DFT results

Within DFT (PBE), the scandium aluminum gallium nitride Sc3Al2GaN6 in R3 is found to have an elastic tensor component C33 of 193.3 GPa, an elastic tensor component C44 of 63.20 GPa, a Poisson's ratio (Hill) of 0.319, a polycrystalline longitudinal sound velocity of 7.981 km s⁻¹, a transverse elastic wave velocity in the polycrystal of 4.115 km s⁻¹ and a θD from the mean sound velocity of 587.1 K.
the magnesium zinc oxide MgZnO2 in P3m1 was studied in DFT (PBEsol), where its elastic tensor component C33 equals 171.4 GPa, its elastic tensor component C44 equals 43.21 GPa, its Poisson's ratio (Hill) equals 0.352, its polycrystalline longitudinal sound velocity equals 6.643 km s⁻¹, its transverse elastic wave velocity in the polycrystal equals 3.177 km s⁻¹ and its θD from the mean sound velocity equals 466.8 K.